Relaxed structures from a DFT study of AlH(CH3) adsorbed on Al/Sc-terminated Al3Sc(111) precovered with 2.5 (MeCp) per nm²

They can include metastable forms and reference structures, such as a clean host or a free molecule. Learned potentials proposed many of the starting structures, and made any amorphous part.

A slab (Al85C31H39Sc28), relaxed in rev-vdW-DF2 with the first 56 atoms held:
183
Lattice="15.3199 0 0 -7.66 13.2674 0 0 0 25" pbc="T T F"
Sc 0 0 6
Al 7.66 0 6
Al 2.736 0.948 6
Al 10.396 0.948 6
Sc 5.471 1.895 6
Al 13.131 1.895 6
Al 0.547 2.843 6
Al 8.207 2.843 6
Al 3.283 3.791 6
Sc 10.943 3.791 6
Al -1.641 4.738 6
Al 6.019 4.738 6
Sc 1.094 5.686 6
Al 8.754 5.686 6
Al -3.83 6.634 6
Al 3.83 6.634 6
Al -1.094 7.581 6
Sc 6.566 7.581 6
Al 1.641 8.529 6
Al 9.301 8.529 6
Sc -3.283 9.477 6
Al 4.377 9.477 6
Al -0.547 10.424 6
Al 7.113 10.424 6
Al -5.471 11.372 6
Sc 2.189 11.372 6
Al -2.736 12.32 6
Al 4.924 12.32 6
Al 6.019 0.316 8.364
Al 13.678 0.316 8.364
Al 1.094 1.264 8.364
Sc 8.754 1.264 8.364
Al 3.83 2.211 8.364
Al 11.49 2.211 8.364
Sc -1.094 3.159 8.364
Al 6.566 3.159 8.364
Al 1.641 4.107 8.364
Al 9.301 4.107 8.364
Sc 4.377 5.054 8.364
Al 12.037 5.054 8.364
Al -0.547 6.002 8.364
Al 7.113 6.002 8.364
Al 2.189 6.95 8.364
Sc 9.848 6.95 8.364
Al -2.736 7.897 8.364
Al 4.924 7.897 8.364
Sc 0 8.845 8.364
Al 7.66 8.845 8.364
Al -4.924 9.793 8.364
Al 2.736 9.793 8.364
Al -2.189 10.74 8.364
Sc 5.471 10.74 8.364
Al 0.547 11.688 8.364
Al 8.207 11.688 8.364
Sc -4.377 12.636 8.364
Al 3.283 12.636 8.364
Sc 12.034 0.628 10.701
Sc 2.198 2.497 10.732
Sc 7.677 4.45 10.739
Sc -2.166 6.321 10.701
Al 8.252 7.288 10.739
Sc 3.288 8.225 10.728
Sc 8.738 10.104 10.683
Al 3.855 11.06 10.745
Sc -1.07 12.018 10.691
Al 4.406 0.607 10.829
Al -0.551 1.549 10.798
Al 7.099 1.588 10.803
Al 9.854 2.538 10.828
Al 4.936 3.455 10.814
Al 12.542 3.476 10.77
Al 0.02 4.446 10.797
Al 2.712 5.378 10.802
Al 5.423 6.279 10.79
Al 0.546 7.269 10.847
Al -4.356 8.249 10.822
Al -1.664 9.196 10.83
Al 6 9.202 10.761
Al 1.06 10.077 10.776
Al -3.826 11.03 10.782
Al 6.575 12.023 10.813
Al -6.035 12.91 10.807
Al 1.634 12.991 10.752
Al 10.431 5.392 10.857
Al 2.75 0.798 13.032
Al 0.473 2.838 13.013
Al -1.687 4.657 12.99
Al 13.116 1.954 13.067
Al 8.198 2.763 13.084
Al 3.302 3.866 13.082
Al 5.999 4.774 13.139
Al 8.785 5.84 13.089
Al -3.784 6.842 13.143
Sc 6.575 7.6 13.062
Al -1.185 7.755 13.144
Al 1.628 8.581 13.143
Al 7.084 10.408 13.091
Al -5.362 11.281 13.14
Sc 2.185 11.371 13.053
Al -2.768 12.117 13.086
Al 0.076 13.254 13.113
Al 10.371 0.909 13.157
Al 3.815 6.606 13.202
Al 9.369 8.572 13.23
Al 4.368 9.531 13.245
Al 4.874 12.272 13.151
Al -0.569 10.435 13.29
Sc 5.434 1.891 13.564
Sc 10.877 3.815 13.622
Sc 1.012 5.698 13.594
Sc 7.637 13.25 13.628
Sc -3.291 9.505 14.522
H 6.723 7.553 15.062
Al 5.089 7.879 15.302
H -1.119 4.205 15.542
H 3.614 0.195 15.587
C 4.415 0.924 15.63
C -0.26 4.866 15.598
H 9.662 6.041 15.629
H -1.223 6.879 15.64
H -1.419 12.894 15.638
C 5.803 0.621 15.661
C 10.151 5.069 15.667
C -0.317 6.281 15.673
C 14.046 0.138 15.844
C 0.942 0.727 15.816
C -0.378 1.238 15.782
H -0.653 2.286 15.801
C 4.279 2.328 15.806
H 8.408 3.697 15.804
C 9.485 3.818 15.767
C 1.093 4.479 15.788
C 11.546 4.829 15.807
H 12.962 0.195 15.918
H 9.435 0.872 15.867
H 1.85 1.317 15.874
C 6.507 1.837 15.877
H 3.351 2.883 15.919
H 1.448 3.458 15.879
H -3.001 5.589 15.868
C -6.802 12.579 15.918
C 10.451 2.801 16.012
C 5.568 2.897 15.987
C 11.72 3.432 16.011
C 1.856 5.659 15.996
C 0.986 6.781 15.95
H 0.546 8.887 15.976
H 5.592 10.722 16.003
H -5.966 11.898 16.038
C 7.15 12.21 15.972
H 7.574 1.904 16.051
H 6.711 4.763 16.067
H 2.279 8.522 16.088
H 7.239 10.046 16.086
H 12.653 2.924 16.248
H 4.96 4.943 16.218
H 2.915 5.691 16.235
C 1.28 8.18 16.39
H 9.569 9.773 16.429
C 6.605 10.887 16.404
H -0.488 10.986 16.377
H 11.087 0.797 16.495
C 10.173 1.406 16.486
C 5.807 4.292 16.479
C -4.676 9.659 16.549
H 10.884 7.439 16.628
C -3.986 8.427 16.641
C -3.717 10.702 16.679
H -3.922 11.769 16.719
C -2.609 8.715 16.831
C -2.435 10.122 16.873
H -1.827 7.991 17.042
C 4.687 7.971 17.236
C -1.165 10.836 17.237
H 9.785 1.434 17.519
H 1.227 8.244 17.492
H 4.216 8.926 17.512
H 6.536 10.856 17.506
H 5.903 4.293 17.579
H 4.027 7.167 17.593
H -1.382 11.824 17.666
H 5.639 7.893 17.787
H -0.606 10.259 17.989

A slab (Al85C31H39Sc28), relaxed in rev-vdW-DF2 with the first 56 atoms held:
183
Lattice="15.3199 0 0 -7.66 13.2674 0 0 0 25" pbc="T T F"
Sc 0 0 6
Al 7.66 0 6
Al 2.736 0.948 6
Al 10.396 0.948 6
Sc 5.471 1.895 6
Al 13.131 1.895 6
Al 0.547 2.843 6
Al 8.207 2.843 6
Al 3.283 3.791 6
Sc 10.943 3.791 6
Al -1.641 4.738 6
Al 6.019 4.738 6
Sc 1.094 5.686 6
Al 8.754 5.686 6
Al -3.83 6.634 6
Al 3.83 6.634 6
Al -1.094 7.581 6
Sc 6.566 7.581 6
Al 1.641 8.529 6
Al 9.301 8.529 6
Sc -3.283 9.477 6
Al 4.377 9.477 6
Al -0.547 10.424 6
Al 7.113 10.424 6
Al -5.471 11.372 6
Sc 2.189 11.372 6
Al -2.736 12.32 6
Al 4.924 12.32 6
Al 6.019 0.316 8.364
Al 13.678 0.316 8.364
Al 1.094 1.264 8.364
Sc 8.754 1.264 8.364
Al 3.83 2.211 8.364
Al 11.49 2.211 8.364
Sc -1.094 3.159 8.364
Al 6.566 3.159 8.364
Al 1.641 4.107 8.364
Al 9.301 4.107 8.364
Sc 4.377 5.054 8.364
Al 12.037 5.054 8.364
Al -0.547 6.002 8.364
Al 7.113 6.002 8.364
Al 2.189 6.95 8.364
Sc 9.848 6.95 8.364
Al -2.736 7.897 8.364
Al 4.924 7.897 8.364
Sc 0 8.845 8.364
Al 7.66 8.845 8.364
Al -4.924 9.793 8.364
Al 2.736 9.793 8.364
Al -2.189 10.74 8.364
Sc 5.471 10.74 8.364
Al 0.547 11.688 8.364
Al 8.207 11.688 8.364
Sc -4.377 12.636 8.364
Al 3.283 12.636 8.364
Sc 12.035 0.631 10.7
Sc 2.192 2.495 10.725
Sc 7.671 4.447 10.731
Sc -2.173 6.316 10.703
Al 8.25 7.284 10.737
Sc 3.284 8.217 10.729
Sc 8.732 10.107 10.685
Al 3.852 11.059 10.736
Sc -1.071 12.02 10.692
Al 1.639 12.991 10.743
Al 4.403 0.612 10.829
Al -0.55 1.56 10.807
Al 7.105 1.592 10.812
Al 9.859 2.542 10.82
Al 4.93 3.449 10.822
Al 12.554 3.481 10.786
Al 0.025 4.446 10.793
Al 2.714 5.367 10.823
Al 5.419 6.272 10.787
Al -4.36 8.256 10.805
Al -1.664 9.189 10.846
Al 5.995 9.203 10.76
Al 1.056 10.073 10.775
Al -3.827 11.03 10.781
Al 6.573 12.025 10.811
Al -6.029 12.915 10.821
Al 10.424 5.391 10.854
Al 0.542 7.263 10.86
Al 0.478 2.859 13.038
Al -1.633 4.67 13.007
Sc 2.187 11.372 13.043
Al 2.76 0.822 13.053
Al 13.121 1.954 13.064
Al 8.234 2.783 13.083
Al 3.308 3.83 13.116
Al 5.995 4.757 13.143
Al 8.772 5.82 13.091
Al -3.802 6.852 13.115
Sc 6.573 7.592 13.052
Al 1.621 8.586 13.14
Al 7.075 10.399 13.105
Al -5.375 11.288 13.134
Al -2.784 12.142 13.077
Al 4.87 12.271 13.126
Al 0.097 13.252 13.093
Al 10.376 0.919 13.169
Al 3.832 6.602 13.2
Al -1.176 7.731 13.171
Al 9.357 8.563 13.197
Al 4.361 9.524 13.233
Al -0.567 10.439 13.285
Sc 5.477 1.857 13.595
Sc 10.914 3.838 13.605
Sc 7.625 13.246 13.6
Sc 1.043 5.722 13.68
Sc -3.308 9.511 14.44
H 6.753 7.523 15.041
Al 5.139 7.907 15.304
H 9.995 6.201 15.607
H -0.856 12.989 15.623
C 6.194 0.624 15.657
C 4.775 0.678 15.7
C 11.776 4.845 15.718
C 10.4 5.193 15.655
H -2.713 5.542 15.71
H -3.549 13.087 15.68
C 1.081 0.373 15.801
C 14.106 0.451 15.813
C -0.036 1.247 15.764
C 6.68 1.948 15.841
H -0.003 2.329 15.807
C 9.645 4.002 15.824
H -0.885 4.192 15.754
C -0.065 4.902 15.778
C -0.196 6.314 15.831
H 2.122 0.67 15.871
H 13.083 0.813 15.887
H 9.481 1.009 15.89
C 4.4 2.036 15.889
H 8.563 3.976 15.915
C 1.314 4.59 15.892
H -1.133 6.865 15.853
H 0.703 9.018 15.907
H 4.946 11.273 15.936
C -7.075 12.31 15.877
C 6.828 12.356 15.939
H 7.723 2.213 15.959
H 3.391 2.407 16.047
C 5.578 2.824 16.007
C 10.543 2.915 16.04
C 11.855 3.446 15.95
H 1.745 3.596 15.96
C 2.021 5.813 16.029
C 1.094 6.887 16.013
H 8.7 9.149 16.017
H -6.487 11.405 15.984
H 12.765 2.883 16.143
H 4.787 4.825 16.073
H 2.405 8.603 16.142
H 6.398 10.261 16.149
H 6.553 4.758 16.179
H 3.086 5.91 16.213
C 1.38 8.305 16.401
C 5.95 11.236 16.389
C 10.196 1.542 16.535
C 5.628 4.243 16.478
H 11.091 0.909 16.611
C -2.229 9.15 16.63
C -2.592 10.515 16.585
C -4.009 10.588 16.593
H -1.907 11.357 16.587
H -4.591 11.504 16.639
C -3.424 8.382 16.671
H -1.216 8.769 16.68
C -4.535 9.267 16.665
H -3.492 7.301 16.773
C 9.349 8.881 16.868
H 9.25 7.796 17.015
C 4.802 8.015 17.251
H 9.751 1.606 17.543
H 1.264 8.426 17.494
H 4.267 8.932 17.538
H 5.828 11.283 17.486
H 5.564 4.28 17.579
H 4.23 7.164 17.651
H 5.782 8.024 17.757
H 8.94 9.376 17.766

A slab (Al85C31H39Sc28), relaxed in rev-vdW-DF2 with the first 56 atoms held:
183
Lattice="15.3199 0 0 -7.66 13.2674 0 0 0 25" pbc="T T F"
Sc 0 0 6
Al 7.66 0 6
Al 2.736 0.948 6
Al 10.396 0.948 6
Sc 5.471 1.895 6
Al 13.131 1.895 6
Al 0.547 2.843 6
Al 8.207 2.843 6
Al 3.283 3.791 6
Sc 10.943 3.791 6
Al -1.641 4.738 6
Al 6.019 4.738 6
Sc 1.094 5.686 6
Al 8.754 5.686 6
Al -3.83 6.634 6
Al 3.83 6.634 6
Al -1.094 7.581 6
Sc 6.566 7.581 6
Al 1.641 8.529 6
Al 9.301 8.529 6
Sc -3.283 9.477 6
Al 4.377 9.477 6
Al -0.547 10.424 6
Al 7.113 10.424 6
Al -5.471 11.372 6
Sc 2.189 11.372 6
Al -2.736 12.32 6
Al 4.924 12.32 6
Al 6.019 0.316 8.364
Al 13.678 0.316 8.364
Al 1.094 1.264 8.364
Sc 8.754 1.264 8.364
Al 3.83 2.211 8.364
Al 11.49 2.211 8.364
Sc -1.094 3.159 8.364
Al 6.566 3.159 8.364
Al 1.641 4.107 8.364
Al 9.301 4.107 8.364
Sc 4.377 5.054 8.364
Al 12.037 5.054 8.364
Al -0.547 6.002 8.364
Al 7.113 6.002 8.364
Al 2.189 6.95 8.364
Sc 9.848 6.95 8.364
Al -2.736 7.897 8.364
Al 4.924 7.897 8.364
Sc 0 8.845 8.364
Al 7.66 8.845 8.364
Al -4.924 9.793 8.364
Al 2.736 9.793 8.364
Al -2.189 10.74 8.364
Sc 5.471 10.74 8.364
Al 0.547 11.688 8.364
Al 8.207 11.688 8.364
Sc -4.377 12.636 8.364
Al 3.283 12.636 8.364
Sc 12.033 0.627 10.725
Sc 2.211 2.507 10.733
Sc 7.666 4.452 10.708
Sc -2.186 6.306 10.698
Sc 3.261 8.225 10.726
Al 5.996 9.197 10.743
Al 1.053 10.101 10.743
Sc 8.739 10.102 10.681
Al 3.844 11.049 10.735
Sc -1.078 12.022 10.686
Al 4.404 0.619 10.842
Al -0.531 1.563 10.823
Al 7.093 1.613 10.826
Al 9.841 2.56 10.845
Al 4.933 3.473 10.836
Al 12.55 3.483 10.784
Al 0.035 4.441 10.801
Al 2.721 5.389 10.802
Al 5.431 6.286 10.76
Al 8.269 7.278 10.757
Al -4.363 8.249 10.827
Al -1.682 9.184 10.796
Al -3.829 11.033 10.803
Al 6.578 12.011 10.815
Al -6.042 12.913 10.8
Al 1.612 13.036 10.808
Al 10.415 5.387 10.851
Al 0.521 7.276 10.86
Al 2.696 0.795 13.036
Al 13.159 1.968 13.031
Al -1.601 4.684 13.009
Sc 6.571 7.596 13.018
Al 8.182 2.812 13.143
Al 0.521 2.881 13.091
Al 3.291 3.908 13.088
Al 8.749 5.789 13.117
Al 3.903 6.626 13.146
Al -1.247 7.737 13.118
Al 1.557 8.634 13.1
Al 7.065 10.366 13.095
Sc 2.168 11.384 13.07
Al -2.768 12.171 13.097
Al 4.891 12.218 13.096
Al 10.43 0.967 13.18
Al 6.018 4.798 13.165
Al -3.85 6.811 13.152
Al 9.313 8.558 13.248
Al 4.393 9.476 13.206
Al -0.617 10.405 13.182
Al -5.399 11.307 13.154
Al -0.066 13.266 13.165
Sc 5.369 1.917 13.634
Sc 1.082 5.791 13.621
Sc 7.59 13.225 13.642
Sc 10.942 3.854 13.651
Sc -3.321 9.514 14.415
H 2.204 11.269 15.071
Al 1.65 12.848 15.257
H 3.4 0.218 15.538
C 4.169 0.981 15.617
C 3.943 2.381 15.729
H 2.966 2.858 15.734
H -1.341 5.929 15.693
C -0.257 5.963 15.718
C 0.525 7.153 15.718
H 0.138 8.17 15.706
C 5.558 0.748 15.813
C 14.504 1.054 15.78
H 14.025 2.026 15.795
H -1.979 3.886 15.815
C 12.257 3.908 15.795
C 11.457 5.081 15.822
H 5.122 5.192 15.828
H 5.103 12.905 15.836
C 6.181 13.064 15.794
C 0.577 0.812 15.892
C 11.393 2.786 15.874
C 0.626 4.864 15.901
H 7.992 5.164 15.95
H -3.49 6.1 15.866
H 9.03 6.589 15.884
C 1.888 6.801 15.919
H 2.845 8.744 15.857
H -1.616 13.045 15.868
H 1.352 1.565 15.996
H 11.693 1.745 15.951
C 10.063 3.277 15.96
H 0.342 3.821 16.02
C 10.092 4.695 15.953
C 1.942 5.383 15.998
H 3.979 7.381 16.028
H 7.569 9.897 15.95
H 5.848 10.322 16.016
C 7.157 12.038 15.953
C -6.893 12.674 15.983
C 6.169 2.007 16.064
H 9.174 2.672 16.107
C 5.176 3.016 16.052
H -0.44 10.964 16.073
H 2.838 4.816 16.215
H -5.945 12.175 16.16
H 7.21 2.168 16.326
C 8.941 5.58 16.313
C 2.981 7.749 16.311
C 6.85 10.626 16.354
C -4.582 9.864 16.508
H -5.632 10.133 16.455
C 5.347 4.41 16.573
H 10.639 7.644 16.561
C -4.079 8.544 16.556
C -3.478 10.754 16.582
H -3.529 11.837 16.635
C -2.664 8.619 16.665
C -2.286 9.987 16.701
H -1.984 7.779 16.785
H 6.373 4.565 16.924
C -0.912 10.525 16.97
C 9.164 0.058 17.17
H -0.241 9.732 17.332
H 4.681 4.573 17.438
H 8.872 5.682 17.411
H 2.974 7.883 17.407
H 8.185 0.471 17.453
H 9.935 0.772 17.497
H 6.873 10.544 17.456
H -0.948 11.31 17.741
H 1.648 12.395 17.744

A slab (Al85C31H39Sc28), relaxed in rev-vdW-DF2 with the first 56 atoms held:
183
Lattice="15.3199 0 0 -7.66 13.2674 0 0 0 25" pbc="T T F"
Sc 0 0 6
Al 7.66 0 6
Al 2.736 0.948 6
Al 10.396 0.948 6
Sc 5.471 1.895 6
Al 13.131 1.895 6
Al 0.547 2.843 6
Al 8.207 2.843 6
Al 3.283 3.791 6
Sc 10.943 3.791 6
Al -1.641 4.738 6
Al 6.019 4.738 6
Sc 1.094 5.686 6
Al 8.754 5.686 6
Al -3.83 6.634 6
Al 3.83 6.634 6
Al -1.094 7.581 6
Sc 6.566 7.581 6
Al 1.641 8.529 6
Al 9.301 8.529 6
Sc -3.283 9.477 6
Al 4.377 9.477 6
Al -0.547 10.424 6
Al 7.113 10.424 6
Al -5.471 11.372 6
Sc 2.189 11.372 6
Al -2.736 12.32 6
Al 4.924 12.32 6
Al 6.019 0.316 8.364
Al 13.678 0.316 8.364
Al 1.094 1.264 8.364
Sc 8.754 1.264 8.364
Al 3.83 2.211 8.364
Al 11.49 2.211 8.364
Sc -1.094 3.159 8.364
Al 6.566 3.159 8.364
Al 1.641 4.107 8.364
Al 9.301 4.107 8.364
Sc 4.377 5.054 8.364
Al 12.037 5.054 8.364
Al -0.547 6.002 8.364
Al 7.113 6.002 8.364
Al 2.189 6.95 8.364
Sc 9.848 6.95 8.364
Al -2.736 7.897 8.364
Al 4.924 7.897 8.364
Sc 0 8.845 8.364
Al 7.66 8.845 8.364
Al -4.924 9.793 8.364
Al 2.736 9.793 8.364
Al -2.189 10.74 8.364
Sc 5.471 10.74 8.364
Al 0.547 11.688 8.364
Al 8.207 11.688 8.364
Sc -4.377 12.636 8.364
Al 3.283 12.636 8.364
Sc 12.034 0.627 10.726
Sc 2.211 2.507 10.733
Sc 7.666 4.452 10.707
Sc -2.186 6.306 10.698
Sc 3.262 8.224 10.726
Al 5.996 9.197 10.743
Al 1.053 10.101 10.744
Sc 8.739 10.102 10.681
Al 3.844 11.049 10.735
Sc -1.078 12.022 10.685
Al 4.404 0.618 10.842
Al -0.531 1.563 10.825
Al 7.094 1.613 10.825
Al 9.842 2.559 10.845
Al 4.933 3.472 10.835
Al 12.551 3.483 10.785
Al 0.035 4.44 10.802
Al 2.721 5.389 10.803
Al 5.431 6.286 10.76
Al 8.269 7.278 10.756
Al -4.363 8.249 10.827
Al -1.681 9.184 10.796
Al -3.829 11.032 10.802
Al 6.578 12.011 10.815
Al -6.043 12.912 10.8
Al 1.613 13.035 10.807
Al 10.415 5.387 10.85
Al 0.521 7.276 10.86
Al 2.694 0.794 13.036
Al 13.158 1.971 13.034
Al -1.6 4.684 13.011
Sc 6.571 7.595 13.018
Al 8.183 2.812 13.142
Al 0.522 2.879 13.091
Al 3.293 3.907 13.086
Al 8.749 5.79 13.114
Al 3.904 6.626 13.148
Al -1.245 7.736 13.117
Al 1.558 8.634 13.099
Al 7.066 10.365 13.096
Sc 2.169 11.384 13.071
Al -2.768 12.166 13.093
Al 4.891 12.218 13.096
Al 10.432 0.97 13.182
Al 6.02 4.796 13.163
Al -3.848 6.812 13.151
Al 9.314 8.558 13.248
Al 4.394 9.476 13.207
Al -0.616 10.404 13.181
Al -5.398 11.305 13.156
Al -0.064 13.265 13.163
Sc 5.369 1.912 13.625
Sc 1.085 5.789 13.621
Sc 7.589 13.224 13.643
Sc 10.941 3.858 13.654
Sc -3.317 9.511 14.419
H 2.202 11.274 15.073
Al 1.648 12.853 15.255
H 3.379 0.218 15.527
C 4.156 0.974 15.602
C 3.943 2.377 15.72
H 2.97 2.862 15.728
H -1.335 5.905 15.693
C -0.252 5.949 15.718
C 0.521 7.144 15.718
H 0.126 8.157 15.703
C 5.543 0.727 15.796
C 14.497 1.05 15.782
H 14.017 2.021 15.796
H -1.992 3.872 15.826
C 12.244 3.909 15.804
C 11.461 5.093 15.82
H 5.133 5.175 15.83
H 5.097 12.901 15.836
H -1.639 13.02 15.847
C 6.176 13.06 15.795
C 0.571 0.81 15.894
C 11.365 2.8 15.885
C 10.09 4.727 15.948
C 0.639 4.856 15.901
H -3.472 6.107 15.86
H 9.049 6.633 15.868
C 1.887 6.803 15.919
H 2.836 8.75 15.851
H 1.345 1.563 15.999
H 11.651 1.755 15.969
C 5.182 2.998 16.045
C 10.041 3.31 15.962
H 0.363 3.811 16.021
H 7.995 5.22 15.95
C 1.951 5.385 15.999
H 3.973 7.392 16.036
H 7.574 9.897 15.957
H 5.85 10.313 16.013
C 7.152 12.035 15.955
C -6.899 12.672 15.986
C 6.165 1.98 16.052
H 9.142 2.718 16.106
H -0.427 10.972 16.072
H 2.853 4.826 16.216
H -5.95 12.174 16.164
H 7.208 2.128 16.315
C 8.951 5.629 16.305
C 2.972 7.758 16.312
C 6.848 10.623 16.356
C -4.566 9.865 16.518
H -5.616 10.135 16.469
C 5.367 4.389 16.568
H 10.655 7.644 16.577
C -4.063 8.545 16.566
C -3.461 10.754 16.585
H -3.512 11.838 16.636
C -2.649 8.619 16.669
C -2.269 9.986 16.7
H -1.969 7.779 16.789
H 6.4 4.538 16.902
C -0.893 10.521 16.966
C 9.148 0.069 17.165
H -0.219 9.723 17.311
H 4.717 4.55 17.444
H 8.888 5.741 17.403
H 2.96 7.898 17.407
H 8.134 0.381 17.453
H 9.843 0.862 17.477
H 6.866 10.543 17.457
H -0.922 11.294 17.749
H 1.731 12.433 17.749
